formula  symmetry  system  theory  result
Pb2GeTa4O13  P21  -  DFT (r2SCAN)  κ_lat along the highest-conductivity axis (T = 300 K, r²SCAN) 1.66 W/mK
Ba4Al6O13  I-43m  temperature: 300  DFT (r2SCAN)  κ_lat along the highest-conductivity axis (T = 300 K, r²SCAN) 1.61 W/mK; average LTC at room temperature excluding isotope scattering, from r2SCAN Boltzmann transport calculations 1.65 W/mK; four-phonon scattering fraction for heat-carrying modes at room temperature from the Boltzmann transport equation with r2SCAN 17.5 %; Λ_50 at room temperature (phonon BTE, r2SCAN) 2.3 nm; aa component of the lattice thermal conductivity tensor at room temperature (BTE with r2SCAN force constants) 1.61 W/mK; lattice contribution to the thermal conductivity along b at room temperature (Boltzmann transport, r2SCAN meta-GGA) 1.61 W/mK
LaMg2NbN4  Pnma  -  DFT (r2SCAN)  κ_lat along the highest-conductivity axis (T = 300 K, r²SCAN) 7.19 W/mK
TlBa2Sr2V3O12  I41/acd  temperature: 300  DFT (r2SCAN)  κ_lat along the highest-conductivity axis (T = 300 K, r²SCAN) 0.95 W/mK; average LTC at room temperature excluding isotope scattering, from r2SCAN Boltzmann transport calculations 0.94 W/mK; four-phonon scattering fraction for heat-carrying modes at room temperature from the Boltzmann transport equation with r2SCAN 10.8 %; Λ_50 at room temperature (phonon BTE, r2SCAN) 3.5 nm; aa component of the lattice thermal conductivity tensor at room temperature (BTE with r2SCAN force constants) 0.95 W/mK; lattice contribution to the thermal conductivity along b at room temperature (Boltzmann transport, r2SCAN meta-GGA) 0.95 W/mK
BaCa2Ge3O9  P-1  temperature: 300  DFT (r2SCAN)  κ_lat along the highest-conductivity axis (T = 300 K, r²SCAN) 2.58 W/mK; average LTC at room temperature excluding isotope scattering, from r2SCAN Boltzmann transport calculations 2.27 W/mK; four-phonon scattering fraction for heat-carrying modes at room temperature from the Boltzmann transport equation with r2SCAN 9.3 %; Λ_50 at room temperature (phonon BTE, r2SCAN) 23.5 nm; aa component of the lattice thermal conductivity tensor at room temperature (BTE with r2SCAN force constants) 2.12 W/mK; lattice contribution to the thermal conductivity along b at room temperature (Boltzmann transport, r2SCAN meta-GGA) 2.34 W/mK
TlAlSiO4  R3c  temperature: 300  DFT (r2SCAN)  κ_lat along the highest-conductivity axis (T = 300 K, r²SCAN) 1.90 W/mK; average LTC at room temperature excluding isotope scattering, from r2SCAN Boltzmann transport calculations 1.69 W/mK; four-phonon scattering fraction for heat-carrying modes at room temperature from the Boltzmann transport equation with r2SCAN 19.5 %; Λ_50 at room temperature (phonon BTE, r2SCAN) 15.6 nm; aa component of the lattice thermal conductivity tensor at room temperature (BTE with r2SCAN force constants) 1.58 W/mK; lattice contribution to the thermal conductivity along b at room temperature (Boltzmann transport, r2SCAN meta-GGA) 1.58 W/mK
PbHf(BO3)2  R-3  temperature: 300  DFT (r2SCAN)  κ_lat along the highest-conductivity axis (T = 300 K, r²SCAN) 2.84 W/mK; average LTC at room temperature excluding isotope scattering, from r2SCAN Boltzmann transport calculations 2.58 W/mK; four-phonon scattering fraction for heat-carrying modes at room temperature from the Boltzmann transport equation with r2SCAN 16.6 %; Λ_50 at room temperature (phonon BTE, r2SCAN) 5.7 nm; aa component of the lattice thermal conductivity tensor at room temperature (BTE with r2SCAN force constants) 2.84 W/mK; lattice contribution to the thermal conductivity along b at room temperature (Boltzmann transport, r2SCAN meta-GGA) 2.84 W/mK
yttrium molybdate  P-1  temperature: 300  DFT (r2SCAN)  κ_lat along the highest-conductivity axis (T = 300 K, r²SCAN) 2.06 W/mK; average LTC at room temperature excluding isotope scattering, from r2SCAN Boltzmann transport calculations 1.83 W/mK; four-phonon scattering fraction for heat-carrying modes at room temperature from the Boltzmann transport equation with r2SCAN 10.1 %; Λ_50 at room temperature (phonon BTE, r2SCAN) 10.0 nm; aa component of the lattice thermal conductivity tensor at room temperature (BTE with r2SCAN force constants) 1.93 W/mK; lattice contribution to the thermal conductivity along b at room temperature (Boltzmann transport, r2SCAN meta-GGA) 1.97 W/mK
Ba3HgAl2O5Te  P213  temperature: 300  DFT (r2SCAN)  κ_lat along the highest-conductivity axis (T = 300 K, r²SCAN) 1.16 W/mK; average LTC at room temperature excluding isotope scattering, from r2SCAN Boltzmann transport calculations 1.17 W/mK; four-phonon scattering fraction for heat-carrying modes at room temperature from the Boltzmann transport equation with r2SCAN 5.0 %; Λ_50 at room temperature (phonon BTE, r2SCAN) 44.1 nm; aa component of the lattice thermal conductivity tensor at room temperature (BTE with r2SCAN force constants) 1.16 W/mK; lattice contribution to the thermal conductivity along b at room temperature (Boltzmann transport, r2SCAN meta-GGA) 1.16 W/mK
Ca2PbGe2SiO9  P-1  temperature: 300  DFT (r2SCAN)  κ_lat along the highest-conductivity axis (T = 300 K, r²SCAN) 2.09 W/mK; average LTC at room temperature excluding isotope scattering, from r2SCAN Boltzmann transport calculations 1.65 W/mK; four-phonon scattering fraction for heat-carrying modes at room temperature from the Boltzmann transport equation with r2SCAN 10.4 %; Λ_50 at room temperature (phonon BTE, r2SCAN) 17.9 nm; aa component of the lattice thermal conductivity tensor at room temperature (BTE with r2SCAN force constants) 1.56 W/mK; lattice contribution to the thermal conductivity along b at room temperature (Boltzmann transport, r2SCAN meta-GGA) 1.45 W/mK
Ba2Hf7O16  R-3  -  DFT (r2SCAN)  κ_lat along the highest-conductivity axis (T = 300 K, r²SCAN) 6.15 W/mK
Ba2Si3O6(TeO3)2  P213  temperature: 300  DFT (r2SCAN)  κ_lat along the highest-conductivity axis (T = 300 K, r²SCAN) 1.36 W/mK; average LTC at room temperature excluding isotope scattering, from r2SCAN Boltzmann transport calculations 1.37 W/mK; four-phonon scattering fraction for heat-carrying modes at room temperature from the Boltzmann transport equation with r2SCAN 14.9 %; Λ_50 at room temperature (phonon BTE, r2SCAN) 30.2 nm; aa component of the lattice thermal conductivity tensor at room temperature (BTE with r2SCAN force constants) 1.36 W/mK; lattice contribution to the thermal conductivity along b at room temperature (Boltzmann transport, r2SCAN meta-GGA) 1.36 W/mK